DFT results

At the r2SCAN+rVV10 level, alpha-GeSe [Pnma] shows a hole mass (harmonic mean over directions) of 0.404 m_e.

At the PBE+D3(BJ) level, ordered SnSe0.75S1.25 [Cm] (remark: doubtful) shows a hole mass (harmonic mean over directions) of 1.095 m_e.

At the r²SCAN level, a nanosheet of 1T-HfS2 (1 ML) shows a hole mass (harmonic mean over directions) of 0.268 m_e.

At the revTPSS level, a nanosheet of ordered In0.5Ga0.5Se shows a hole mass (harmonic mean over directions) of 2.726 m_e.

According to PBE+D3(BJ), RbLaCl4 [R-3m] (remark: doubtful) has a hole mass (harmonic mean over directions) of 1.880 m_e.

At the PBEsol level, SnGe2Si3N8 [Pm] (remark: doubtful) shows a hole mass (harmonic mean over directions) of 1.559 m_e.

According to vdW-DF2, CsKTl2O2 [P-1] has a hole mass (harmonic mean over directions) of 2.808 m_e and an energy of mixing from KTlO and CsTlO in the C2/m structure of 11.16 meV/atom.

At the PBEsol level, B4 MgO shows a hole mass (harmonic mean over directions) of 0.969 m_e.

At the revTPSS level, BaSrZnTeO6 [F-43m] shows a hole mass (harmonic mean over directions) of 1.085 m_e.

According to PBEsol, BaPbSn2O6 [Pmm2] (remark: doubtful) has a hole mass (harmonic mean over directions) of 1.263 m_e.

According to LDA, Ba3TaNbO8 [R3m] (remark: doubtful) has a hole mass (harmonic mean over directions) of 2.212 m_e.

At the PBEsol level, rock-salt CaSe [Fm-3m] shows a hole mass (harmonic mean over directions) of 0.372 m_e, a shear modulus (Hill average) of 34.69 GPa, a Young's modulus (Hill average) of 85.16 GPa, an elastic constant C11 of 118.6 GPa, an elastic constant C12 of 18.83 GPa and an elastic constant C44 of 27.10 GPa.

According to PBE, BAl3N4 [Cm] has a hole mass (harmonic mean over directions) of 0.973 m_e.

At the LDA level, CdHgZn2P2BrCl [Cm] (remark: doubtful) shows a hole mass (harmonic mean over directions) of 0.606 m_e.

At the WC level, Pb2SeSO6 [Pm] shows a hole mass (harmonic mean over directions) of 1.721 m_e.

According to PBEsol+D3(BJ), ordered Mg0.2Zn0.8Se [Cm] has a hole mass (harmonic mean over directions) of 0.272 m_e.

According to LDA, MgSiAsP [I212121] has a hole mass (harmonic mean over directions) of 0.275 m_e.

According to revPBE, HfZr2Si3O12 [P2] has a hole mass (harmonic mean over directions) of 2.442 m_e.

At the PBEsol level, BaSrZrSnO6 [Pmmm] (remark: doubtful) shows a hole mass (harmonic mean over directions) of 1.156 m_e.

According to PBE+D3, Ba2OI2 [Ibam] (remark: doubtful) has a hole mass (harmonic mean over directions) of 1.808 m_e.

According to PBE, Ba4Zr2HfPbO12 [I4/mmm] (remark: doubtful) has a hole mass (harmonic mean over directions) of 1.846 m_e.

At the PBE+D3(BJ) level, a sheet of Bi2InSbTe6 [Cm] (1 layer) (remark: doubtful) shows a hole mass (harmonic mean over directions) of 0.304 m_e.

According to PBEsol, Sn2Ge4Se3Te3 [Cm] (remark: doubtful: the gap is so narrow that the bands may be inverted) has a hole mass (harmonic mean over directions) of 0.094 m_e.

According to SCAN, LiCuHgI4 [P222] has a hole mass (harmonic mean over directions) of 0.837 m_e.